Computed values

crystal & space group & method & average volume per atom [Å3/atom] \\
\hline
PbCd6S3Se4 & R3m & r²SCAN & 23 \\
SrCu2O3 & Pmmn, No. 59 & DFT-LDA & 13 \\